Relaxed structures from a DFT study of a Ge vacancy near the interface of HfO2 on Ge(001)

They can include metastable forms and reference structures, such as a clean host or a free molecule. Learned potentials proposed many of the starting structures, and made any amorphous part.

A periodic cell (Ge175H8Hf74O172, charge +2), relaxed in HSE06:
429
Lattice="11.3521 11.3521 0 -11.3521 11.3521 0 -0.0988 -0.4446 27.7928" pbc="T T T"
Ge -0.309 8.84 0.396
Ge 0.296 2.318 0.457
Ge -3.152 5.502 0.533
Ge -5.424 7.948 0.483
Ge 5.819 7.943 0.516
Ge 0.411 13.837 0.526
Ge -0.251 20.087 0.468
Ge 3.258 4.945 0.635
Ge 8.786 11.229 0.609
Ge -8.708 11.309 0.649
Ge 2.665 11.394 0.626
Ge -3.254 16.87 0.596
Ge -2.625 11.359 0.683
Ge -6.267 14.563 0.673
Ge 5.133 14.594 0.682
Ge 3.341 16.357 0.685
Ge -1.516 7.042 1.644
Ge -4.27 9.8 1.736
Ge 7.082 9.759 1.702
Ge -1.548 18.358 1.699
Ge 1.408 4.013 1.888
Ge 4.154 6.865 1.921
Ge -7.175 12.687 1.932
Ge 4.21 12.727 1.939
Ge 1.261 9.915 1.957
Ge 1.501 15.453 1.996
Ge 4.259 18.253 1.954
Ge 1.296 21.19 2.024
Ge -1.318 1.334 2.057
Ge -1.27 12.775 2.061
Ge -4.466 15.434 2.084
Ge 6.938 15.486 2.063
Ge -0.065 5.586 3.11
Ge -2.858 8.409 3.238
Ge 2.743 8.406 3.231
Ge -5.7 11.221 3.221
Ge 5.674 11.212 3.187
Ge -0.073 16.946 3.179
Ge 8.477 14.08 3.337
Ge 2.796 19.734 3.296
Ge -2.89 19.753 3.259
Ge -8.606 14.005 3.429
Ge -2.869 14.105 3.373
Ge 5.58 5.596 3.469
Ge -0.01 11.273 3.508
Ge 2.808 14.018 3.476
Ge 5.648 16.948 3.5
Ge -0.018 22.591 3.517
Ge 1.339 6.96 4.624
Ge 4.218 9.821 4.647
Ge -1.444 4.22 4.678
Ge -7.124 9.84 4.705
Ge -1.503 9.813 4.749
Ge -4.287 12.611 4.705
Ge 7.067 12.604 4.689
Ge -1.463 15.582 4.731
Ge 1.354 18.309 4.674
Ge 4.174 4.113 4.794
Ge 7.055 7.03 4.768
Ge -4.257 7.068 4.782
Ge 4.212 15.489 4.828
Ge -1.502 21.135 4.767
Ge -9.951 12.649 4.905
Ge 1.393 12.674 4.911
Ge 2.749 5.591 6.107
Ge -0.045 8.369 6.086
Ge 5.671 14.035 6.139
Ge -5.697 14.059 6.146
Ge 2.76 16.927 6.144
Ge -0.048 19.718 6.128
Ge -0.075 2.786 6.173
Ge -2.85 5.59 6.159
Ge -5.714 8.453 6.175
Ge 5.627 8.467 6.151
Ge -8.502 11.229 6.239
Ge -2.893 11.244 6.165
Ge 2.884 11.224 6.192
Ge 8.452 11.238 6.153
Ge -0.059 14.152 6.2
Ge -2.878 16.978 6.189
Ge -4.291 4.149 7.542
Ge 4.193 6.965 7.535
Ge 1.32 9.818 7.518
Ge 4.185 18.352 7.539
Ge 1.423 4.188 7.588
Ge -1.448 7.055 7.599
Ge -4.289 9.861 7.596
Ge 7.056 9.852 7.596
Ge -7.086 12.698 7.634
Ge -1.492 12.693 7.569
Ge 4.274 12.661 7.62
Ge 9.869 12.679 7.564
Ge -4.316 15.52 7.565
Ge 1.379 15.559 7.605
Ge -1.458 18.377 7.619
Ge 1.363 21.135 7.551
Ge 2.93 8.588 8.843
Ge -0.146 5.474 8.918
Ge 11.292 11.222 8.946
Ge 5.608 16.916 8.936
Ge -2.882 2.761 8.975
Ge 2.838 2.813 9.044
Ge 5.62 5.603 9.001
Ge -2.855 8.472 9.026
Ge 8.481 8.468 9.033
Ge 5.676 11.24 9.039
Ge -5.673 11.263 9.028
Ge -0.055 11.251 8.958
Ge 2.825 14.124 8.969
Ge -2.861 14.152 8.992
Ge -0.029 16.97 9.02
Ge 2.769 19.739 8.982
Ge 1.367 1.309 10.289
Ge -4.308 6.99 10.308
Ge -7.141 9.811 10.333
Ge 1.391 12.679 10.305
Ge 6.963 7.115 10.386
Ge -4.242 12.71 10.394
Ge 7.109 12.682 10.447
Ge -1.414 15.547 10.419
Ge 4.215 15.54 10.435
Ge -1.457 4.154 10.475
Ge 4.145 4.332 10.533
Ge -1.33 9.779 10.474
Ge 4.267 9.78 10.488
Ge 9.9 9.885 10.495
Ge 1.349 18.39 10.468
Ge -5.752 8.359 11.72
Ge -8.548 11.272 11.676
Ge 2.785 11.291 11.723
Ge -2.857 17.082 11.685
Ge -0.054 2.601 11.771
Ge -2.879 5.681 11.78
Ge -5.707 14.132 11.803
Ge 0.034 14.066 11.778
Ge 5.653 14.082 11.81
Ge 0.149 8.286 11.911
Ge -2.744 11.335 11.85
Ge 2.731 16.931 11.86
Ge 5.383 8.168 11.988
Ge 8.501 11.318 11.953
Ge -0.009 19.837 11.955
Ge 2.691 5.74 12.185
Ge -4.341 9.915 12.984
Ge -4.12 15.504 13.041
Ge -4.135 4.068 13.125
Ge 6.881 9.85 13.054
Ge -7.192 12.693 13.098
Ge 1.207 4.095 13.18
Ge -7.166 6.968 13.226
Ge 1.422 9.956 13.239
Ge 4.167 12.691 13.171
Ge -1.457 7.007 13.342
Ge -9.849 9.968 13.269
Ge -1.349 12.762 13.338
Ge 1.336 15.503 13.293
Ge -1.479 18.382 13.309
Ge -1.345 1.325 13.431
Ge -5.465 17.007 14.334
Ge -5.505 5.602 14.351
Ge -5.841 11.176 14.403
Ge -0.585 5.055 14.509
Ge 3.609 6.519 14.465
Ge -3.273 8.376 14.505
Ge 8.168 8.394 14.498
Ge 5.392 11.102 14.523
Ge -2.307 14.706 14.511
Ge -0.559 16.465 14.476
Ge 2.677 2.617 14.561
Ge -2.295 3.286 14.564
Ge -8.173 8.76 14.573
O -4.6 7.146 14.681
O 6.8 7.194 14.725
Ge 2.673 13.922 14.674
Ge 2.962 8.87 14.772
Ge -10.94 11.537 14.845
Ge 0.273 11.574 14.81
O -6.951 9.996 15.212
O 4.143 10.11 15.375
H -5.028 11.883 15.495
O 1.537 12.727 15.461
O -9.712 12.773 15.533
H 6.2 11.777 15.638
O -7.542 14.724 15.612
H -0.1 5.324 15.928
H -0.107 16.691 15.904
O -5.515 5.229 16.082
O 3.171 5.935 16.139
O 1.9 8.416 16.091
O -3.743 8.933 16.119
O -5.391 16.564 16.072
O 8.092 8.82 16.231
O 3.568 14.129 16.157
O -2.786 14.423 16.175
O 2.583 19.768 16.151
O -0.267 22.15 16.243
O -2.717 3.058 16.254
O -0.407 11.012 16.275
O 3.058 16.901 16.323
O -2.908 6.027 16.684
O -2.809 17.315 16.682
Hf -4.763 7.16 16.874
Hf 6.64 7.172 16.875
O 5.064 8.263 17.035
O 0.051 19.201 16.965
O -6.456 7.997 17.306
O -7.028 12.06 17.345
Hf 4.137 4.389 17.375
O -1.52 8.849 17.413
Hf -3.849 15.573 17.443
Hf 1.942 18.203 17.376
Hf -3.787 4.276 17.491
Hf -7.206 9.821 17.51
O -9.174 10.609 17.487
O 2.261 10.67 17.515
O -3.165 11.896 17.536
O 8.19 11.866 17.492
O -5.596 14.422 17.499
O 4.473 12.008 17.629
O 5.843 14.448 17.57
Hf 4.028 15.698 17.557
Hf 2.016 7.137 17.651
Hf 2.549 12.662 17.71
O 2.333 3.296 17.777
O 0.308 5.764 17.789
O -5.233 10.394 17.818
Hf -8.93 12.578 17.83
O 0.365 16.935 17.842
Hf 0.398 21.002 17.893
Hf -3.178 9.868 18.014
Hf 4.241 9.883 17.969
Hf 0.281 10.048 18.023
Hf -5.1 12.498 17.999
Hf -1.446 6.954 18.139
Hf 8.228 9.841 18.109
Hf -1.4 17.946 18.129
Hf 6.392 12.581 18.166
O 2.223 14.657 18.152
O 6.307 10.377 18.304
O -5.317 5.674 18.447
O 5.866 5.734 18.367
O 0.469 8.083 18.436
Hf -1.534 1.486 18.459
O -3.632 7.808 18.524
O 7.669 7.778 18.528
O 0.532 1.246 18.625
O 10.038 10.759 18.648
O 0.483 12.402 18.578
Hf -1.621 12.876 18.6
O 2.915 5.572 18.708
O -0.858 3.473 18.781
O 3.021 8.407 18.836
O 1.939 19.652 18.837
O 8.044 14.013 18.906
O -3.38 14.087 18.894
O -0.893 14.783 18.88
O 2.916 17.015 18.863
Hf 0.971 4.239 18.98
O -2.793 5.252 19.003
O -3.009 16.618 18.969
O -1.241 19.769 18.994
O -1.455 10.775 19.092
Hf 0.894 15.609 19.306
O -7.315 9.878 19.555
O -8.503 12.445 19.825
O 2.913 12.52 19.795
O -7.102 15.05 19.838
O 1.103 10.217 19.901
O -5.627 12.26 19.876
O 4.294 15.032 19.926
Hf -4.367 6.5 19.983
O -10.638 10.246 19.963
O 4.341 10.196 19.992
O -3.755 10.269 20.004
Hf -4.504 17.86 19.965
O -1.414 7.102 20.094
O 6.048 12.38 20.102
O -0.972 17.214 20.096
O 8.146 10.095 20.177
Hf -2.28 3.828 20.421
Hf -2.264 15.358 20.443
O -1.346 1.552 20.512
O 1.23 3.024 20.623
O -5.322 8.173 20.576
O 6.107 8.234 20.65
O -1.599 12.951 20.628
Hf -1.283 20.955 20.649
Hf 3.423 5.399 20.74
O 1.259 5.584 20.725
Hf -8.906 9.091 20.683
Hf -5.661 10.252 20.742
Hf 1.077 12.133 20.654
Hf 1.002 0.983 20.782
Hf 2.697 9.174 20.803
O 1.118 14.161 20.835
Hf 3.5 16.757 20.823
Hf 4.472 13.345 20.95
Hf -6.909 13.425 20.937
Hf 6.243 10.332 20.982
O 1.363 16.699 21.001
Hf -2.149 10.751 21.134
O -3.537 5.207 21.285
O 3.408 7.31 21.297
O -3.448 16.825 21.338
O 3.317 18.697 21.335
O 5.39 5.753 21.398
O -0.867 4.638 21.548
O -5.938 5.811 21.478
Hf -0.323 6.824 21.68
O -1.988 19.482 21.853
O 0.614 19.66 21.866
O -1.921 9.042 22.02
O -7.257 9.547 22.04
O -0.885 15.434 21.992
Hf -0.491 17.841 21.978
O 0.92 8.4 22.074
O -9.491 10.82 22.052
O 2.03 10.908 22.075
O -3.319 14.474 22.083
O -3.086 2.947 22.171
O 10.604 10.864 22.19
O -0.426 11.391 22.197
O -6.078 11.728 22.31
Hf 0.848 4.001 22.415
O 2.883 4.462 22.447
Hf -6.223 7.737 22.392
Hf 5.123 7.732 22.441
O 4.056 9.44 22.38
O 7.818 11.459 22.389
O -8.288 13.119 22.356
O 5.301 11.652 22.456
O -3.198 11.76 22.487
Hf 9.355 12.616 22.461
O 3.188 13.188 22.542
O 5.437 14.414 22.52
O -6.118 14.542 22.541
Hf 1.13 15.229 22.614
O 3.152 15.789 22.574
O -4.706 9.354 22.724
Hf -4.618 15.89 22.744
O 0.229 1.959 22.764
Hf -4.534 4.447 22.832
O 6.683 9.214 22.86
Hf -1.722 13.395 22.869
O -1.802 6.725 23.073
O -4.512 6.757 23.325
O 6.697 6.646 23.405
Hf 0.529 9.929 23.351
Hf -7.894 11.26 23.362
Hf 3.548 11.254 23.439
Hf 0.559 21.085 23.413
O 0.464 5.765 23.544
O 0.286 13.555 23.523
O 0.737 17.082 23.502
O -1.837 17.676 23.526
Hf -2.98 8.348 23.607
Hf 8.343 8.117 23.717
Hf -4.724 11.207 23.875
Hf -7.721 14.578 23.916
Hf 3.941 14.579 23.975
Hf 6.645 11.176 24.071
O -8.946 9.655 24.217
O -6.658 7.5 24.359
O 4.552 7.467 24.371
O 2.288 9.871 24.398
O -1.052 20.311 24.414
O -1.115 3.52 24.533
O 1.627 3.664 24.457
O -1.038 9.149 24.467
O 9.609 12.398 24.52
O -1.974 14.784 24.492
O -3.457 4.454 24.593
O 5.295 16.057 24.605
Hf -1.621 5.555 24.686
O -6.505 10.495 24.685
O -2.12 12.395 24.669
O -8.651 12.749 24.737
O 1.969 15.073 24.665
Hf 0.584 1.855 24.826
O 4.608 4.722 24.837
O 4.894 10.463 24.839
O -4.159 15.894 24.767
O 8.035 9.912 24.898
O -3.429 9.972 24.911
O -11.031 11.137 24.935
O -4.767 12.965 24.907
O 7.031 12.991 24.878
O 3.149 12.794 24.974
O 0.235 11.322 25.082
Hf -2.128 16.711 25.229
Hf 5.931 6.238 25.32
Hf -5.099 6.402 25.271
O -3.079 7.012 25.341
Hf 1.149 13.122 25.297
Hf 1.467 5.698 25.416
Hf -2.703 2.646 25.548
Hf 1.417 17.029 25.466
O -3.351 18.363 25.515
Hf -7.702 8.817 25.584
Hf 3.592 8.849 25.598
Hf 9.785 10.602 25.586
Hf -1.643 10.688 25.607
Hf -3.207 13.75 25.736
O 2.209 18.789 25.726
O 2.177 7.456 25.768
O -0.315 5.848 26.145
O -0.397 17.04 26.158
O -0.414 2.179 26.628
O -6.034 7.838 26.639
O 5.157 7.775 26.684
O -0.115 13.893 26.701
O 2.479 4.746 26.863
H 0.281 8.057 26.879
O 8.608 11.754 26.936
O 2.63 16.246 26.906
O -2.885 11.965 27.042
O -2.821 15.449 27.014
H 0.408 19.236 27.008
O -2.745 3.901 27.133
H -5.868 13.736 27.059
H 5.495 13.769 27.061
O -8.044 9.865 27.258
O 3.319 9.883 27.302
O -4.565 6.08 27.552
O 9.932 9.645 27.567
O -1.52 9.792 27.587
O 1.533 12.214 27.609
O -9.948 12.027 27.717
O -4.725 17.379 27.662

A periodic cell (Ge175H8Hf74O172, charge +1, net moment 1 μB), relaxed in HSE06:
429
Lattice="11.3521 11.3521 0 -11.3521 11.3521 0 -0.0988 -0.4446 27.7928" pbc="T T T"
Ge -0.302 8.831 0.406
Ge 0.296 2.319 0.461
Ge -3.152 5.504 0.537
Ge -5.425 7.946 0.484
Ge 5.823 7.939 0.515
Ge 0.404 13.836 0.524
Ge -0.249 20.085 0.469
Ge 3.257 4.942 0.636
Ge 8.789 11.232 0.612
Ge -8.71 11.308 0.648
Ge 2.662 11.399 0.629
Ge -3.253 16.867 0.592
Ge -2.615 11.346 0.685
Ge -6.268 14.559 0.672
Ge 5.129 14.598 0.683
Ge 3.336 16.359 0.689
Ge -1.514 7.037 1.654
Ge -4.268 9.795 1.738
Ge 7.083 9.759 1.7
Ge -1.548 18.357 1.698
Ge 1.408 4.013 1.892
Ge 4.155 6.863 1.92
Ge -7.176 12.685 1.932
Ge 4.21 12.728 1.94
Ge 1.265 9.914 1.962
Ge 1.495 15.452 1.995
Ge 4.258 18.253 1.954
Ge 1.295 21.19 2.026
Ge -1.318 1.336 2.061
Ge -1.269 12.768 2.065
Ge -4.466 15.432 2.082
Ge 6.936 15.486 2.063
Ge -0.065 5.581 3.122
Ge -2.861 8.404 3.243
Ge 2.743 8.401 3.235
Ge -5.7 11.219 3.221
Ge 5.675 11.212 3.187
Ge -0.075 16.946 3.183
Ge 8.477 14.084 3.34
Ge 2.797 19.735 3.298
Ge -2.888 19.753 3.258
Ge -8.607 13.999 3.43
Ge -2.871 14.101 3.372
Ge 5.579 5.592 3.47
Ge -0.01 11.268 3.515
Ge 2.805 14.019 3.476
Ge 5.647 16.95 3.501
Ge -0.017 22.589 3.519
Ge 1.34 6.958 4.635
Ge 4.221 9.819 4.645
Ge -1.448 4.215 4.688
Ge -7.123 9.84 4.71
Ge -4.289 12.609 4.708
Ge 7.067 12.604 4.69
Ge -1.465 15.578 4.734
Ge 1.355 18.309 4.677
Ge 4.167 4.111 4.795
Ge 7.055 7.028 4.764
Ge -4.252 7.056 4.79
Ge -1.502 9.804 4.754
Ge 4.211 15.486 4.828
Ge -1.505 21.137 4.769
Ge -9.961 12.655 4.911
Ge 1.395 12.669 4.913
Ge 2.733 5.568 6.119
Ge -0.065 8.349 6.1
Ge 5.63 8.464 6.147
Ge 5.673 14.036 6.142
Ge -5.702 14.058 6.146
Ge 2.762 16.926 6.146
Ge -0.048 19.721 6.13
Ge -0.064 2.798 6.188
Ge -2.835 5.601 6.173
Ge -5.709 8.45 6.175
Ge -8.504 11.236 6.238
Ge -2.894 11.238 6.164
Ge 2.884 11.219 6.193
Ge 8.454 11.242 6.157
Ge -0.059 14.146 6.203
Ge -2.881 16.976 6.191
Ge -4.282 4.145 7.539
Ge 4.193 6.957 7.518
Ge 1.319 9.804 7.509
Ge 4.189 18.351 7.541
Ge -1.487 1.338 7.564
Ge 1.361 4.224 7.621
Ge -1.407 6.989 7.633
Ge -4.282 9.853 7.603
Ge 7.055 9.851 7.594
Ge -7.093 12.706 7.641
Ge -1.492 12.683 7.571
Ge 4.276 12.657 7.618
Ge -4.323 15.52 7.568
Ge 1.379 15.557 7.606
Ge -1.458 18.376 7.617
Ge 1.362 21.142 7.553
Ge 2.92 8.562 8.835
Ge -0.059 -0.117 8.946
Ge -5.734 5.563 8.935
Ge -2.862 2.784 8.99
Ge 2.819 2.838 9.026
Ge 5.607 5.602 9.003
Ge -2.83 8.448 9.005
Ge 8.481 8.468 9.031
Ge -0.05 11.237 8.957
Ge 5.673 11.235 9.042
Ge -5.673 11.263 9.024
Ge -2.864 14.146 8.988
Ge 2.827 14.12 8.969
Ge -0.03 16.968 9.018
Ge 2.77 19.742 8.978
Ge 0.081 5.696 9.113
Ge 1.367 1.327 10.29
Ge -4.296 6.992 10.308
Ge -7.143 9.814 10.333
Ge 1.39 12.674 10.303
Ge -1.401 4.207 10.408
Ge 6.958 7.117 10.379
Ge -4.247 12.71 10.398
Ge 7.116 12.689 10.435
Ge -1.419 15.543 10.415
Ge 4.22 15.54 10.431
Ge 4.108 4.356 10.54
Ge -1.315 9.751 10.473
Ge 4.256 9.765 10.481
Ge 9.902 9.89 10.489
Ge 1.349 18.392 10.463
Ge -5.749 8.359 11.713
Ge -8.553 11.278 11.671
Ge 2.783 11.284 11.72
Ge -2.865 17.078 11.678
Ge -0.067 2.633 11.754
Ge -2.858 5.665 11.759
Ge -2.734 11.324 11.843
Ge -5.724 14.145 11.791
Ge 0.031 14.061 11.774
Ge 5.655 14.079 11.806
Ge 0.171 8.268 11.949
Ge 8.502 11.323 11.947
Ge 2.732 16.932 11.854
Ge -0.011 19.839 11.95
Ge 5.378 8.164 11.989
Ge 2.605 5.829 12.158
Ge -4.342 9.917 12.981
Ge 6.879 9.855 13.043
Ge -4.131 15.505 13.04
Ge -4.13 4.072 13.114
Ge -7.198 12.699 13.094
Ge 1.207 4.105 13.175
Ge -7.165 6.971 13.221
Ge 4.164 12.689 13.164
Ge -1.467 6.997 13.345
Ge -9.852 9.972 13.266
Ge 1.443 9.954 13.263
Ge -1.347 12.756 13.338
Ge 1.332 15.505 13.283
Ge -1.482 18.378 13.296
Ge -1.34 1.336 13.415
Ge -5.501 5.603 14.343
Ge -5.479 17.008 14.331
Ge 3.593 6.5 14.443
Ge -5.845 11.18 14.397
Ge -0.59 5.048 14.509
Ge -3.275 8.379 14.505
Ge 8.162 8.39 14.48
Ge 5.402 11.113 14.521
Ge -2.314 14.702 14.503
Ge -0.565 16.462 14.467
Ge 2.667 2.625 14.553
Ge -2.3 3.285 14.559
Ge -8.175 8.762 14.57
O -4.604 7.151 14.683
O 6.796 7.191 14.719
Ge 2.672 13.927 14.664
Ge 3.002 8.858 14.773
Ge -10.947 11.542 14.842
Ge 0.281 11.575 14.813
O -6.951 9.996 15.212
O 4.167 10.116 15.395
H -5.031 11.88 15.495
O 1.537 12.74 15.47
O -9.713 12.773 15.534
H 6.216 11.811 15.619
O -7.544 14.714 15.614
H -0.115 5.315 15.929
H -0.111 16.695 15.893
O -5.518 5.233 16.078
O 3.161 5.925 16.133
O 1.925 8.421 16.09
O -3.75 8.937 16.122
O 3.566 14.147 16.148
O -5.392 16.562 16.072
O 8.093 8.815 16.216
O -2.789 14.425 16.172
O 2.583 19.772 16.153
O -0.269 22.156 16.245
O -2.72 3.062 16.253
O -0.411 11.025 16.28
O 3.054 16.911 16.323
O -2.912 6.032 16.686
O -2.81 17.316 16.683
Hf -4.766 7.163 16.87
Hf 6.64 7.169 16.865
O 5.048 8.236 17.026
O 0.043 19.209 16.969
O -6.459 7.996 17.313
O -7.033 12.058 17.342
Hf 4.134 4.392 17.361
O -1.524 8.853 17.41
Hf -3.849 15.575 17.441
Hf 1.938 18.209 17.377
Hf -3.788 4.278 17.486
Hf -7.212 9.82 17.507
O -9.179 10.607 17.494
O 2.254 10.678 17.503
O -3.17 11.897 17.539
O 8.193 11.883 17.48
O -5.598 14.423 17.501
Hf 4.028 15.707 17.549
Hf 2.02 7.135 17.639
O 4.46 12.025 17.614
O 5.841 14.452 17.564
Hf 2.543 12.671 17.695
O 2.33 3.298 17.779
O 0.307 5.763 17.792
O -5.238 10.392 17.828
Hf -8.935 12.58 17.819
O 0.362 16.941 17.847
Hf 4.233 9.883 17.923
Hf 0.39 21.006 17.899
Hf -3.182 9.869 18.015
Hf 0.278 10.051 18.017
Hf -5.106 12.498 17.994
Hf -1.445 6.957 18.133
Hf 8.208 9.851 18.076
Hf 6.383 12.581 18.147
Hf -1.402 17.951 18.135
O 6.295 10.388 18.187
O 2.223 14.663 18.151
O -5.322 5.675 18.445
O 5.87 5.731 18.368
O 0.469 8.085 18.416
Hf -1.538 1.489 18.455
O -3.633 7.809 18.525
O 7.67 7.784 18.52
O 0.527 1.241 18.619
O 10.021 10.755 18.64
O 0.482 12.406 18.582
Hf -1.623 12.877 18.6
O 2.917 5.574 18.706
O -0.859 3.472 18.784
O 3.022 8.409 18.825
O 1.931 19.654 18.843
O 8.041 14.017 18.909
O -3.378 14.091 18.895
O -0.892 14.782 18.881
O 2.914 17.02 18.863
Hf 0.971 4.242 18.98
O -2.794 5.255 19.002
O -3.003 16.622 18.967
O -1.225 19.761 19.022
O -1.455 10.776 19.092
Hf 0.894 15.611 19.306
O -7.322 9.879 19.555
O -8.507 12.449 19.82
O 2.92 12.522 19.79
O -7.104 15.053 19.848
O 1.112 10.216 19.891
O -5.63 12.263 19.873
O 4.297 15.038 19.922
Hf -4.37 6.501 19.978
O 4.36 10.192 19.951
O -3.755 10.273 20.008
Hf -4.5 17.862 19.958
O 0.697 21.602 19.969
O -1.405 7.103 20.088
O 8.102 10.105 20.148
O 6.038 12.362 20.084
O -0.971 17.209 20.104
Hf -2.282 3.831 20.417
Hf -2.264 15.358 20.443
O -1.346 1.539 20.511
O 1.225 3.023 20.623
O -5.321 8.176 20.574
Hf 1.088 12.133 20.646
O -1.604 12.951 20.628
Hf -1.325 20.988 20.637
Hf 3.424 5.403 20.738
O 1.261 5.584 20.724
O 6.114 8.232 20.652
Hf -8.912 9.09 20.686
Hf -5.665 10.254 20.734
Hf 1.001 0.98 20.777
Hf 2.717 9.18 20.779
O 1.123 14.161 20.833
Hf 3.501 16.759 20.822
Hf -6.912 13.425 20.936
Hf 4.477 13.351 20.94
Hf 6.215 10.326 21.009
O 1.363 16.7 21.003
Hf -2.146 10.754 21.133
O -3.535 5.211 21.284
O 3.407 7.317 21.303
O -3.45 16.826 21.335
O 3.323 18.699 21.331
O 5.39 5.756 21.397
O -0.865 4.637 21.546
O -5.937 5.813 21.476
Hf -0.319 6.824 21.676
O -1.979 19.502 21.852
O 0.646 19.646 21.889
O -1.919 9.042 22.015
O -7.254 9.548 22.04
O -9.488 10.821 22.049
O -0.884 15.417 21.994
Hf -0.478 17.853 21.976
O 0.926 8.398 22.06
O 2.048 10.904 22.063
O -3.321 14.475 22.083
O -3.084 2.949 22.168
O 10.607 10.863 22.194
O -0.412 11.386 22.185
O 4.112 9.469 22.33
O -6.074 11.728 22.309
Hf 0.849 4 22.414
O 2.883 4.464 22.444
Hf -6.22 7.739 22.391
Hf 5.13 7.727 22.437
O 7.835 11.455 22.396
O -8.287 13.12 22.357
O 5.318 11.676 22.466
O -3.188 11.762 22.496
Hf 9.364 12.624 22.468
O 3.195 13.189 22.534
O 5.44 14.422 22.514
O -6.117 14.54 22.545
Hf 1.13 15.225 22.613
O 3.152 15.79 22.573
O -4.701 9.351 22.726
Hf -4.618 15.891 22.743
O 0.23 1.959 22.766
Hf -4.53 4.452 22.832
O 6.692 9.216 22.867
Hf -1.719 13.399 22.868
O -1.799 6.724 23.069
O -4.509 6.755 23.324
Hf 0.541 9.923 23.336
O 6.702 6.652 23.399
Hf -7.891 11.262 23.362
Hf 3.56 11.257 23.433
Hf 0.561 21.085 23.409
O 0.467 5.765 23.542
O 0.292 13.549 23.523
O 0.736 17.074 23.501
O -1.831 17.682 23.519
Hf -2.976 8.347 23.604
Hf 8.35 8.123 23.718
Hf -4.719 11.203 23.874
Hf -7.72 14.582 23.914
Hf 3.945 14.581 23.97
Hf 6.658 11.182 24.08
O -8.943 9.661 24.217
O -6.654 7.501 24.357
O 4.554 7.475 24.364
O 2.312 9.852 24.369
O -1.047 20.313 24.417
O -1.113 3.521 24.53
O 1.628 3.665 24.456
O -1.024 9.142 24.456
O 9.616 12.399 24.525
O -1.976 14.782 24.49
O -3.454 4.457 24.593
O 5.297 16.058 24.604
Hf -1.617 5.556 24.684
O -6.501 10.498 24.686
O -2.08 12.389 24.674
O -8.645 12.752 24.738
O 1.974 15.069 24.665
Hf 0.588 1.854 24.829
O 4.609 4.729 24.831
O 4.903 10.463 24.835
O -4.158 15.912 24.758
O 8.043 9.915 24.906
O -3.413 9.974 24.907
O -11.024 11.138 24.938
O -4.733 12.956 24.915
O 7.038 12.996 24.884
O 3.152 12.789 24.966
O 0.263 11.305 25.078
Hf -2.13 16.711 25.221
Hf 5.936 6.242 25.315
Hf -5.095 6.403 25.272
O -3.075 7.015 25.338
Hf 1.152 13.115 25.298
Hf 1.471 5.698 25.416
Hf 1.417 17.025 25.466
O -3.346 18.369 25.511
Hf -2.693 2.647 25.557
Hf -7.702 8.816 25.583
Hf 3.597 8.849 25.602
Hf 9.795 10.603 25.593
Hf -1.621 10.675 25.605
O 2.212 18.786 25.718
O 2.184 7.455 25.771
Hf -3.172 13.726 25.752
O -0.312 5.848 26.142
O -0.398 17.035 26.153
O -0.412 2.182 26.629
O -6.034 7.838 26.637
O 5.161 7.778 26.683
O -0.131 13.877 26.694
O 2.48 4.744 26.861
H 0.292 8.048 26.892
O 8.614 11.758 26.937
O 2.623 16.244 26.908
O -2.865 11.954 27.042
O -2.818 15.447 27.008
H 0.4 19.237 27.003
O -2.741 3.906 27.134
H -5.868 13.734 27.058
H 5.482 13.776 27.058
O -8.049 9.864 27.253
O 3.31 9.896 27.292
O -4.563 6.081 27.548
O 9.936 9.648 27.569
O -1.51 9.782 27.585
O 1.534 12.221 27.607
O -9.95 12.026 27.715
O -4.721 17.378 27.653
